DFT results

gaseous Nb(OH)4 (name: tetrahydroxoniobium) was studied in ωB97M-V//ωB97X-D3(BJ), where its Nb 4d component of the MO hosting the attached electron after geometry relaxation of the anion equals 67 %, its Nb 5s component of the MO hosting the attached electron after geometry relaxation of the anion equals 29 % and its root-mean-square (RMS) radius of the orbital occupied by the extra electron in the geometry-optimized anion equals 1.7 Å.

Within ωB97M-V//ωB97X-D3(BJ), gaseous [NbCl5]2 (name: niobium pentachloride dimer) is found to have a Nb 4d component of the MO hosting the attached electron after geometry relaxation of the anion of 69 %, a Cl 3p component of the MO hosting the attached electron after geometry relaxation of the anion of 25 %, an excess-electron orbital weight outside the occupied free-atom shells (relaxed anion) of 6 % and a root-mean-square (RMS) radius of the orbital occupied by the extra electron in the geometry-optimized anion of 1.6 Å.

gaseous NbO2Br (name: bromodioxoniobium) was studied in ωB97M-V//ωB97X-D3(BJ), where its Nb 4d component of the MO hosting the attached electron after geometry relaxation of the anion equals 56 %, its Nb 5s component of the MO hosting the attached electron after geometry relaxation of the anion equals 28 %, its O 2p component of the MO hosting the attached electron after geometry relaxation of the anion equals 10 %, its excess-electron orbital weight outside the occupied free-atom shells (relaxed anion) equals 6 % and its root-mean-square (RMS) radius of the orbital occupied by the extra electron in the geometry-optimized anion equals 1.6 Å.

Within ωB97M-V//ωB97X-D3(BJ), gaseous NbFCl2 (name: dichlorofluoroniobium) is found to have a Nb 4d component of the MO hosting the attached electron after geometry relaxation of the anion of 84 %, a F 2p component of the MO hosting the attached electron after geometry relaxation of the anion of 7 %, an excess-electron orbital weight outside the occupied free-atom shells (relaxed anion) of 5 % and a root-mean-square (RMS) radius of the orbital occupied by the extra electron in the geometry-optimized anion of 1.3 Å.

Within ωB97M-V//ωB97X-D3(BJ), gaseous NbCl5(PH3) (name: pentachloro(phosphine)niobium) is found to have a Nb 4d component of the MO hosting the attached electron after geometry relaxation of the anion of 67 %, a Cl 3p component of the MO hosting the attached electron after geometry relaxation of the anion of 27 %, an excess-electron orbital weight outside the occupied free-atom shells (relaxed anion) of 6 % and a root-mean-square (RMS) radius of the orbital occupied by the extra electron in the geometry-optimized anion of 1.7 Å.

gaseous NbF4Cl (name: chlorotetrafluoroniobium) was studied in ωB97M-V//ωB97X-D3(BJ), where its Nb 4d component of the MO hosting the attached electron after geometry relaxation of the anion equals 67 %, its F 2p component of the MO hosting the attached electron after geometry relaxation of the anion equals 15 %, its Cl 3p component of the MO hosting the attached electron after geometry relaxation of the anion equals 8 %, its excess-electron orbital weight outside the occupied free-atom shells (relaxed anion) equals 9 % and its root-mean-square (RMS) radius of the orbital occupied by the extra electron in the geometry-optimized anion equals 1.4 Å.

gaseous Nb(NtBu)Br (name: bromo(tert-butylimido)niobium) was studied in ωB97M-V//ωB97X-D3(BJ), where its Nb 4d component of the MO hosting the attached electron after geometry relaxation of the anion equals 67 %, its Nb 5s component of the MO hosting the attached electron after geometry relaxation of the anion equals 26 % and its root-mean-square (RMS) radius of the orbital occupied by the extra electron in the geometry-optimized anion equals 1.7 Å.

gaseous Nb(NH2)3 (name: triamidoniobium) was studied in ωB97M-V//ωB97X-D3(BJ) (remark: a ground state's spin is unsure), where its Nb 4d component of the MO hosting the attached electron after geometry relaxation of the anion equals 93 %, its H 1s component of the MO hosting the attached electron after geometry relaxation of the anion equals 5 % and its root-mean-square (RMS) radius of the orbital occupied by the extra electron in the geometry-optimized anion equals 1.4 Å.

gaseous NbH3 (name: niobium trihydride) was studied in ωB97M-V//ωB97X-D3(BJ), where its Nb 4d component of the MO hosting the attached electron after geometry relaxation of the anion equals 73 %, its Nb 5s component of the MO hosting the attached electron after geometry relaxation of the anion equals 23 %, its excess-electron orbital weight outside the occupied free-atom shells (relaxed anion) equals 4 % and its root-mean-square (RMS) radius of the orbital occupied by the extra electron in the geometry-optimized anion equals 1.7 Å.

Within ωB97M-V//ωB97X-D3(BJ), gaseous Nb(NtBu)Cl (name: (tert-butylimido)chloroniobium) (remark: a ground state's spin is unsure) is found to have a Nb 4d component of the MO hosting the attached electron after geometry relaxation of the anion of 70 %, a Nb 5s component of the MO hosting the attached electron after geometry relaxation of the anion of 24 %, an excess-electron orbital weight outside the occupied free-atom shells (relaxed anion) of 4 % and a root-mean-square (RMS) radius of the orbital occupied by the extra electron in the geometry-optimized anion of 1.6 Å.

Within ωB97M-V//ωB97X-D3(BJ), gaseous Nb(O)Me (name: methyloxoniobium) (remark: a ground state's spin is unsure) is found to have a Nb 4d component of the MO hosting the attached electron after geometry relaxation of the anion of 45 %, a Nb 5s component of the MO hosting the attached electron after geometry relaxation of the anion of 26 %, an O 2p component of the MO hosting the attached electron after geometry relaxation of the anion of 5 %, a C 2p component of the MO hosting the attached electron after geometry relaxation of the anion of 4 %, an excess-electron orbital weight outside the occupied free-atom shells (relaxed anion) of 18 % and a root-mean-square (RMS) radius of the orbital occupied by the extra electron in the geometry-optimized anion of 2.1 Å.

Within ωB97M-V//ωB97X-D3(BJ), gaseous NbCl5(NH3) (name: amminepentachloroniobium) is found to have a Nb 4d component of the MO hosting the attached electron after geometry relaxation of the anion of 68 %, a Cl 3p component of the MO hosting the attached electron after geometry relaxation of the anion of 25 %, an excess-electron orbital weight outside the occupied free-atom shells (relaxed anion) of 6 % and a root-mean-square (RMS) radius of the orbital occupied by the extra electron in the geometry-optimized anion of 1.6 Å.

Within ωB97M-V//ωB97X-D3(BJ), gaseous NbI2 (name: niobium diiodide) is found to have a Nb 4d component of the MO hosting the attached electron after geometry relaxation of the anion of 78 %, an I 5p component of the MO hosting the attached electron after geometry relaxation of the anion of 18 %, an excess-electron orbital weight outside the occupied free-atom shells (relaxed anion) of 4 % and a root-mean-square (RMS) radius of the orbital occupied by the extra electron in the geometry-optimized anion of 1.8 Å.

gaseous Nb(OEt)4 (name: tetraethoxoniobium) was studied in ωB97M-V//ωB97X-D3(BJ), where its Nb 4d component of the MO hosting the attached electron after geometry relaxation of the anion equals 68 %, its Nb 5s component of the MO hosting the attached electron after geometry relaxation of the anion equals 27 % and its root-mean-square (RMS) radius of the orbital occupied by the extra electron in the geometry-optimized anion equals 1.7 Å.